PET-OMat-S+D3(BJ) (machine-learned potential) gives CuPt-type InGaP2 (-3.6% biaxial strain in the (10-10) plane, other dimensions held) a lowest zone-centre optic mode frequency (negative when imaginary) of 37.81 cm-1.